DFT results

* orthorhombic HfNTe in Pmmn: r2SCAN+rVV10 mean atoms-in-molecules (AIM) charge on Hf 2.28 e, mean atoms-in-molecules (AIM) charge on N -1.74 e, mean atoms-in-molecules (AIM) charge on Te -0.54 e
* orthorhombic HfMn6Co6 in Immm: r2SCAN mean atoms-in-molecules (AIM) charge on Hf 1.43 e, mean atoms-in-molecules (AIM) charge on Mn 0.24 e, mean atoms-in-molecules (AIM) charge on Co -0.48 e
* BaMgH4 in Cmcm: r2SCAN mean atoms-in-molecules (AIM) charge on Ba 1.46 e, mean atoms-in-molecules (AIM) charge on Mg 1.65 e, mean atoms-in-molecules (AIM) charge on H -0.78 e
* tetragonal CeNi9Si2 in I41/amd: r2SCAN mean atoms-in-molecules (AIM) charge on Ce 1.60 e, mean atoms-in-molecules (AIM) charge on Ni -0.27 e, mean atoms-in-molecules (AIM) charge on Si 0.43 e
* KLaZrO4 in P-421m: r2SCAN mean atoms-in-molecules (AIM) charge on K 0.84 e, mean atoms-in-molecules (AIM) charge on La 2.12 e, mean atoms-in-molecules (AIM) charge on Zr 2.57 e, mean atoms-in-molecules (AIM) charge on O -1.38 e
* tetragonal RaY2PdO5 in P4/mbm: r2SCAN mean atoms-in-molecules (AIM) charge on Ra 1.56 e, mean atoms-in-molecules (AIM) charge on Y 2.20 e, mean atoms-in-molecules (AIM) charge on Pd 0.73 e, mean atoms-in-molecules (AIM) charge on O -1.34 e
* monoclinic KNa2CrF6 in P21/c: r2SCAN+U mean atoms-in-molecules (AIM) charge on K 0.90 e, mean atoms-in-molecules (AIM) charge on Na 0.91 e, mean atoms-in-molecules (AIM) charge on Cr 2.05 e, mean atoms-in-molecules (AIM) charge on F -0.79 e
* orthorhombic Y3ScSb2 in Ibam: r2SCAN+rVV10 mean atoms-in-molecules (AIM) charge on Y 1.30 e, mean atoms-in-molecules (AIM) charge on Sb -2.18 e